Computed values

According to r²SCAN, TaPt6Sn [P4/mmm] (-4.5% biaxial strain in the (001) plane) has a density of states within about 0.2 eV of the Fermi level of 0.591 states/eV per atom, an energy relative to the unstrained cell of 80.36 meV/atom and a mean in-plane stress, positive in tension of -19.29 GPa.

At the HISS level, C14H12F12I2N2 [P-1] (at 6 GPa) (remark: doubtful) shows an electron effective mass of 4.84 electron masses.